Calculations on Hf occupying one In site near the interface between (001)-oriented bixbyite In2O3 and an amorphous Al2O3 overlayer (site in bixbyite In2O3, depth 3.7 Å, origin at interface 1) with DFT-HSE06 (remark: one site in one model; shallow levels aren't counted) yield a stable charge across the gap of bixbyite In2O3 of 1 e.